crystal, symmetry, case, method, ΔEf [eV]
La8PTe4S3, R-3m, "neutral P vacancy, P-rich", r2SCAN+rVV10, 4.77
cubic AlTi3N4, "Pm-3m, cubic", "neutral point defect Vac_N, Wyckoff position 1b (0.5, 0.5, 0.5), in the N-rich limit", DFT (r2SCAN), 2.63
cubic SnV2O7, "Pa-3, cubic", "neutral point defect Va_V, V-rich limit", DFT (r2SCAN), 12.07
monoclinic FeB4O7, "P2_1/m, monoclinic", "neutral point defect Vac_O, oxygen-rich environment, lattice site 4f at (x, y, z) = (0.19, 0.52, 0.45)", r2SCAN+U, 6.50